Task: estimate the r²SCAN result for the point defect B_i in TiAlN2 (I4_1/amd, No. 141) (energetically preferred site, B with 3 N and 1 Al neighbors).
Answer: shortest B-N distance 1.53 Å, shortest B-Al distance 1.92 Å and distance of B from the nearest ideal Al site 1.31 Å